First-principles data

According to rev-vdW-DF2 on r2SCAN+rVV10 geometries, lone Ta atom on a substrate-free pristine 1H-MoTe<sub>2</sub> single layer (remark: the same calculation in r2SCAN+rVV10 missed its lab check; the top is a crossing of two electronic states) has an E<sub>TS</sub> − E<sub>free</sub> atom for penetration through the sheet of -1.96 eV.
According to rev-vdW-DF2//r2SCAN+rVV10, the reaction [C5H4N]* + MoO2Cl2 → Cl* + [C5H4N]MoO2Cl* at a full inhibitor layer of pyridine (bound by pyridine → C5H4N* + H*; 3.8 per nm²) on clean C54-TiSi<sub>2</sub>(001) (1.57 nm² periodic slab model) (remark: not checked against measurements; the slab has a lower form) has a ΔE<sub>r</sub> for forming the adsorbed products from the non-interacting reactants of -0.09 eV.
At the transition-state theory on rev-vdW-DF2//r2SCAN+rVV10 level, the reaction O-Ru(EtCp)* + N2H4 → O-Ru(NHNH2)* + EtCpH (co-reactant's ligand exchange; following O-H* + Ru(EtCp)(dmpd) → O-Ru(EtCp)* + Hdmpd; the grafted Ru is bonded to one O and one OH of the surface; dmpd = 2,4-dimethylpentadienyl) on silanol-terminated SiO<sub>2</sub>(101) in the α-cristobalite structure, α<sub>OH</sub> = 4.9 OH/nm² (single silanols only) (1.63 nm² simulation cell) (remark: r2SCAN+rVV10 missed its lab check on barriers; a spin crossing wasn't calculated; the products lie above the transition state; the reference surface relaxed to a lower form) shows a log10(k/s⁻¹) from the adsorbed state at 100 °C of -6.7, a log10(k/s⁻¹) from the adsorbed state at 200 °C of -2.7, a log10(k/s⁻¹) from the adsorbed state at 300 °C of -0.1 and a log10(k/s⁻¹) from the adsorbed state at 400 °C of 1.8.
At the PBEsol ΔSCF on r2SCAN+rVV10 geometries level, a Co atom (in C10H10Co2O4; bonded to 4 C, and to 3 Rh of the surface) of reacted dicobalt hexacarbonyl tert-butylacetylene (split into C10H10Co2O4 (on Rh) and 2 × CO (on Rh)) on uncovered (111) face of rhodium (coverage 1.01 × 10¹⁴ cm⁻²) (remark: its lab check passed, but had no case like this; its calibration, in a metal, may not carry over; other products may be lower; less sure for a transition metal in a compound) shows a BE(Co 2p3/2) relative to the Fermi edge with single-line experimental calibration of 778.82 eV.
At the LAK on r2SCAN geometries level, a Zn atom (bonded to 4 O; 3.83 Å from the defect) at an O vacancy holding one H (charge +1; as H on metal; the missing O was bonded to 2 In and 2 Ga; nearest metals Ga at 1.8 Å, In at 2.1 Å, Ga at 2.3 Å, In at 2.5 Å and In at 3.6 Å) in amorphous InGaZnO4 (cooled at 270 K/ps) (remark: such values missed their lab check; a learned potential made the glass) shows a ⁶⁷Zn quadrupolar coupling constant C_Q of 17.5 MHz.
According to r2SCAN+rVV10, monoclinic (P21/c) HfO2 (clamped to the polar phase's (111) plane at 0% biaxial strain, in its own lowest orientation) (remark: the monoclinic phase is strongly distorted) has an average Bader charge of Hf of 2.73 e and an average Bader charge of O of -1.37 e.
At the rev-vdW-DF2 level, MoO adsorbed on Mo(110) with an C precoverage of 7.1 nm⁻² (periodic surface cell of 1.12 square nanometres) (remark: the surface itself rearranges; the layer rearranges into a higher form than its reference, and a lower one may exist; the layer has a lower arrangement that the search missed; the search may have missed a lower arrangement of the layer; may include a further rebuilding of the surface) shows a nearest-neighbor distance from adsorbate Mo to surface Mo of 2.62 Å, a smallest bond length between O of the adsorbate and Mo of the surface of 2.01 Å and a d_Mo–O of the adsorbed species of 1.97 Å.
According to transition-state theory on HSE06-D3(BJ)//r2SCAN+rVV10, the etch step (*Si)Si(OH)3 + H2O(g) + NH3(g) → *SiH + NH3(g) + Si(OH)4(g) (H2O breaking the last Si-Si back bond, with NH3 as the proton's relay; once the site has reacted with 2 H2O) on (2×1)-reconstructed Si(100) carrying one H on every dimer atom (in-plane supercell area: 1.18 nm2) (remark: r2SCAN+rVV10 missed its lab check on barriers) has a log10(k/s⁻¹) from the adsorbed state at 25 °C of 0.8, a log10(k/s⁻¹) from the adsorbed state at 250 °C of 5.4 and a log10(k/s⁻¹) from the adsorbed state at 600 °C of 7.8.
According to ωB97M-V//ωB97X-D3(BJ), the gas-phase dissociation TMDSO → CH3SiH(O)CH3 + SiHMe2 (parent molecule: 1,1,3,3-tetramethyldisiloxane) (remark: not checked against measurements) has a BDE(0 K) of 5.78 eV.
According to ωB97M-V//ωB97X-D3(BJ), the loss of Cl⁻ from SnCl<sub>2</sub>(OH) on gas-phase electron attachment to leave neutral SnCl(OH) (remark: not checked against measurements) has a thermochemical threshold at 0 K of -1.82 eV.
According to PBEsol, cubic cobalt disilicide (CoSi<sub>2</sub>) in Fm-3m (fluorite phase, constant 2 GPa hydrostatic tensile prestress, uniaxial tension along [111] with all other stresses relaxed, stress and strain measured from the prestressed state) (remark: not checked against measurements; in r2SCAN an instability sets in before the peak) has a tensile σ<sub>ideal</sub> (first true-stress peak) of 32.9 GPa and an engineering tensile strain at peak stress of 30 %.
At the ωB97M-V//r2SCAN+rVV10 level, AlH3(NMe3) adsorbed on hydroxylated α-Al2O3(0001), with 15.3 bridging OH per nm² (associative (non-dissociative) adsorption at 0.73 nm⁻²) (remark: not checked against measurements) shows an E<sub>ad</sub> (negative values indicate attraction to the surface) of -1.18 eV.
According to ωB97M(2)//PBE0-D3(BJ), the gas-phase reaction ZrEtCl3 → ZrEtCl2 + Cl (remark: not checked against measurements) has a bond dissociation enthalpy at 298 K of 493.0 kJ/mol.
At the ωB97M-V//ωB97X-D3(BJ) level, the PF3⁻ + Mo(CO)4 fragmentation channel in DEA to gaseous Mo(CO)4(PF3) (remark: not checked against measurements) shows a thermochemical threshold at 0 K of 1.85 eV.
At the HSE06 + Boltzmann transport with a constant relaxation time level, orthorhombic Ag<sub>2</sub>Sr in Imma (structure optimized with r2SCAN, axes chosen so that c > b > a) (remark: the same calculation in r2SCAN missed its lab check on Hall coefficients for a constant mean free path) shows a low-field ordinary Hall constant at 295 K for a field applied along the a direction (positive if hole-like) of -4.72 ×10⁻¹⁰ m³/C, an ordinary Hall coefficient R<sub>0</sub> at 295 K in a weak field parallel to b (negative for electron-like carriers) of -2.68 ×10⁻¹⁰ m³/C, an ordinary part of the weak-field Hall coefficient at 295 K for H//c (R<sub>H</sub> < 0 if electron-like) of -1.69 ×10⁻¹⁰ m³/C and an ordinary ⟨R<sub>H</sub>⟩ (295 K, B → 0, orientation average) of -3.03 ×10⁻¹⁰ m³/C.
According to r2SCAN, Cu substituting for Co at the coincidence interface of Si-terminated CoSi2(111) with N-terminated WC-type TaN(0001) (substitutional on Co (1.5 Å from the interface plane, one solute per 0.86 nm²), 7:12 commensurate cells, misorientation 10.9°, TaN strains -2.2% and -2.2%) (remark: not checked against measurements; an idealized interface, with no sites tried inside the TaN; a lower structure may exist; the clean interface may be only metastable) has an impurity segregation energy with respect to a substitutional lattice site in bulk CoSi<sub>2</sub> (negative if bound) of -0.15 eV.
At the r2SCAN level, an O atom (bonded to 3 In at 2.06 to 2.18 Å) (the lower in coupling of 2 such) in amorphous In-Zn-O with In:Zn = 5:1 (quenched sample no. 2, free of defects) (remark: such values missed their lab check; a learned potential made the glass) shows a C_Q(¹⁷O) of 3.79 MHz and a quadrupolar asymmetry of 0.22.
At the RPBE//rev-vdW-DF2 level, the dissociation step *CH<sub>3</sub>C(CH<sub>3</sub>)(O)NC(CH<sub>3</sub>)N → *CH<sub>3</sub>C(CH<sub>3</sub>)O + *CH<sub>3</sub>C(N)N on the (111) facet of Cu shows an activation energy from the adsorbed reactant of 0.95 eV.
According to PBEsol, a 2-atom Au cluster on Ru(0001) (lowest form found, unreacted with the surface) (remark: the same calculation in r2SCAN+rVV10 missed its lab check) has a per-atom dissociation energy of the supported cluster into isolated adatoms of 0.06 eV, an energy to remove one atom from the cluster as an isolated adatom of 0.13 eV, a formation energy per metal atom (reference: bulk metal) of -0.01 eV and a per-atom atomisation energy of the adsorbed cluster into gas-phase atoms, leaving the clean slab of 3.74 eV.
According to HSE06, interstitial H in amorphous In-Ga oxide (In:Ga = 3:1) (remark: a learned potential made the glass; not checked against measurements; leaves out levels buried in the valence band; some of its traps are shallow in r2SCAN, and may ionise in a larger cell) has a standard deviation over sites of the filled Kohn-Sham defect level (charge -1, as a hydroxyl beside two trapped electrons) of 0.37 eV.
According to r2SCAN, the Zr self-interstitial (Zr<sub>i</sub>) in tetragonal zirconium trialuminide (Al<sub>3</sub>Zr) in I4/mmm (D0_23 structure) (remark: another form may be the real one) has a relaxation volume in a 200-site supercell of 29.2 Å³ and a separation between the defect atom and its nearest Al neighbour of 2.60 Å.
At the harmonic transition-state theory on optB88-vdW//rev-vdW-DF2 level, Al(CH<sub>3</sub>CH(CH<sub>2</sub>)CH<sub>3</sub>)3Br* → Al(CH<sub>3</sub>CH(CH<sub>2</sub>)CH<sub>3</sub>)2Br* + CH<sub>3</sub>CH(CH<sub>2</sub>)CH<sub>3</sub>* on the Al-terminated Al<sub>3</sub>Ti(110) surface (remark: the same calculation in rev-vdW-DF2 missed its lab check on barriers; only an estimate, as no saddle converged) shows a base-10 logarithm of the forward reaction rate constant in s⁻¹ at 200 °C of 7.4, a base-10 logarithm of the forward reaction rate constant in s⁻¹ at 300 °C of 8.3, a base-10 logarithm of the forward reaction rate constant in s⁻¹ at 400 °C of 8.9 and a log10 k<sub>b</sub> (s⁻¹ per site, unit coverages) at 300 °C of 7.1.
At the HSE06-D3(BJ)//r2SCAN+rVV10 with a ωB97M-V cluster correction level, the etch step (*N)3Si(NH2) + HF(g) + HF(g) → (*N)2SiF(NH2) + *NH + HF(g) (HF breaking the Si-N back bond, with a second HF as the proton's relay) on β-Si<sub>3</sub>N<sub>4</sub>(10-10) with surface group densities of 4.5 nm⁻² for NH<sub>2</sub> and 4.5 nm⁻² for NH (lateral cell size: 1.32 nm²) (remark: not checked against measurements; a lower adsorbed state, with the proton already passed, may exist; a proton is already shared or passed in the adsorbed state) shows a coadsorption energy E<sub>coads</sub> of both reactant molecules (negative = bound) of -1.75 eV.
According to r2SCAN + transition-state theory with r2SCAN vibrations, cubic AlZr<sub>3</sub> in Pm-3m (Zr-rich by 0.2 at.%) (remark: this method missed its lab check on diffusion in compounds; leaves out a mechanism that could be faster; a lower path may exist) has a diffusion activation energy Q of Zr for net transport, not tracer diffusion, at 300 °C of 3.42 eV, a log₁₀ of the Zr diffusivity for net mass transport (not the tracer diffusivity) in cm²/s at 100 °C of -45.9, a log₁₀ of the Zr diffusivity for net mass transport (not the tracer diffusivity) in cm²/s at 300 °C of -29.8, a log₁₀ of the Zr diffusivity for net mass transport (not the tracer diffusivity) in cm²/s at 400 °C of -25.3, an Arrhenius prefactor of the net-transport (non-tracer) diffusivity of Zr of 2 cm²/s and an activation volume ΔV* of the net-transport diffusion coefficient of Zr (not the tracer coefficient) of 0.69 atomic volumes.
At the PBE0-D3(BJ) level, the gas-phase reaction SeMe(OH) → SeMe + OH shows a Se-O bond length to the leaving ligand in the reactant of 1.804 Å, an overall Wiberg-Mayer bond order between the leaving ligand and the rest of the complex of 0.88, a reciprocal of the compliance constant of the bond that breaks of 352 N/m, a Q<sub>Bader</sub>(L), L = leaving ligand, reactant geometry of -0.49 e and an unrelaxed electronic dissociation energy of 285 kJ/mol.
At the PBEsol + harmonic transition-state theory on rescaled r2SCAN geometries and vibrations level, migration of the C interstitial in cubic ruthenium monoaluminide (RuAl) in Pm-3m (remark: not checked against measurements) shows a log₁₀ D (D in m²/s) at 100 °C of -29.3, a log₁₀ D (D in m²/s) at 400 °C of -19.0, a log₁₀ D (D in m²/s) at 800 °C of -14.1, an activation energy for diffusion from the Arrhenius slope at 400 °C of 1.72 eV and a log₁₀ of the diffusivity prefactor in m²/s at 400 °C of -6.1.
According to HSE06, wurtzite-structure ZnO containing 8.33 at.% sodium and 8.33 at.% indium relative to total cations (zero stress, one Zn<sub>40</sub>Na<sub>4</sub>In<sub>4</sub>O<sub>48</sub> special quasirandom structure (SQS), single-domain) (remark: the same calculation in r2SCAN+rVV10 missed its lab check) has a piezoelectric strain coefficient d<sub>33</sub> of 13.6 pm/V, a piezoelectric strain coefficient d<sub>31</sub> of -6.1 pm/V, a piezoelectric strain coefficient d<sub>15</sub> of -10.8 pm/V and an effective piezoelectric coefficient d33,f of a clamped film along c of 7.02 pm/V.
According to r2SCAN+rVV10//rev-vdW-DF2, dissociation of adsorbed CH<sub>2</sub>OH into adsorbed CHOH and an adsorbed H atom on Si-terminated MnP-type RhSi(011) (axes b < a < c) (remark: the same calculation in rev-vdW-DF2 missed its lab check) has an activation energy from the adsorbed reactant of 0.86 eV.
According to r2SCAN+rVV10//rev-vdW-DF2, CH<sub>3</sub>C* → CH<sub>2</sub>C* + H* on Si/Ti-terminated Ti<sub>5</sub>Si<sub>3</sub>(0001) (remark: the same calculation in rev-vdW-DF2 missed its lab check; run without spin, with rev-vdW-DF2's change with spin added; the program warned about an electronic state; the barrier may be too low, as DFT didn't follow the whole path) has an activation energy from the adsorbed reactant of 0.87 eV.
According to r2SCAN, cubic scandium trialuminide (Al<sub>3</sub>Sc) in Pm-3m (L12 structure, in shear on (111) along [1-10], other stresses relaxed) has a bond distance r_Al–Sc (bond with the largest elongation, shear strain 0%) of 2.887 Å, a bond distance r_Al–Sc (bond with the largest elongation, shear strain 1.4%) of 2.904 Å, a bond distance r_Al–Sc (bond with the largest elongation, shear strain 3.5%) of 2.932 Å, a bond distance r_Al–Sc (bond with the largest elongation, shear strain 7%) of 2.983 Å, a bond distance r_Al–Sc (bond with the largest elongation, shear strain 10.5%) of 3.046 Å and a bond distance r_Al–Sc (bond with the largest elongation, shear strain 14%) of 3.118 Å.
According to r2SCAN+rVV10, germanium-doped Hf<sub>0.5</sub>Zr<sub>0.5</sub>O<sub>2</sub> in the polar Pca2_1 phase, Ge on 6.25% of cation sites (in-plane lattice fixed to the polar phase's (111) plane at -1% biaxial strain, most stable orientation of this phase, one Hf<sub>15</sub>Zr<sub>15</sub>Ge<sub>2</sub>O<sub>64</sub> special quasirandom structure) (remark: not checked against measurements) has a shortest axis of the pseudocubic unit cell of 4.993 Å, a pseudocubic lattice parameter b<sub>pc</sub>, with a<sub>pc</sub> ≤ b<sub>pc</sub> ≤ c<sub>pc</sub> of 5.030 Å and a longest pseudocubic lattice parameter of 5.261 Å.
At the r2SCAN+rVV10 level, tetragonal (P42/nmc) ZrO2 with Al on 6.25% of the cation sites and W on 3.12% of the cation sites (stress-free, one quasi-random Zr29Al2WO64 cell) (remark: not checked against measurements; the tetragonal cell is distorted, and is tetragonal only on average) shows a shortest axis of the pseudocubic unit cell of 5.063 Å, a pseudocubic lattice parameter b<sub>pc</sub>, with a<sub>pc</sub> ≤ b<sub>pc</sub> ≤ c<sub>pc</sub> of 5.070 Å and a longest pseudocubic lattice parameter of 5.244 Å.